α-molybdenum trioxide (Pnma); r²SCAN; heat of formation -2.04 eV atom⁻¹ [lab value: formation enthalpy -745.2 kJ/mol (molybdite, 298 K)]
Rb4CuAuC4 (R-3m); HSE06; heat of formation 0.23 eV atom⁻¹
monoclinic Ca2LuTaO6 (P2_1/c); r2SCAN+rVV10; heat of formation -3.54 eV atom⁻¹
orthorhombic SrCo2O3 (Cmcm); r2SCAN+U; heat of formation -1.71 eV atom⁻¹
hexagonal W2TcBe3 (P6_3/mmc); r²SCAN; heat of formation -0.06 eV atom⁻¹
Li3Lu3Te2O12 (R3); HSE06; heat of formation -2.33 eV atom⁻¹
cubic Gd3AlC (Pm-3m); r²SCAN; heat of formation -0.39 eV atom⁻¹
Hf(AsO4)Cl (P-1); r²SCAN; heat of formation -2.25 eV atom⁻¹
NaCuMnTe2 (Fdd2); r²SCAN; heat of formation -0.55 eV atom⁻¹
triclinic Ca2Co3Fe2O10 (P1); r²SCAN; heat of formation -1.87 eV atom⁻¹
YRh3Ga2 (P-3m1); r²SCAN; heat of formation -0.81 eV atom⁻¹
triclinic TiVBr6 (P1); r2SCAN+U+rVV10; heat of formation -1.24 eV atom⁻¹
monoclinic Lu2SnTe4 (P2/c); r2SCAN+rVV10; heat of formation -1.15 eV atom⁻¹
monoclinic YPt2Sn2 (P2_1/m); r²SCAN; heat of formation -0.84 eV atom⁻¹
orthorhombic LiB4CN3 (Cmcm); r²SCAN; heat of formation -1.00 eV atom⁻¹
LaYS3 (Pnma); r2SCANh; heat of formation -2.52 eV atom⁻¹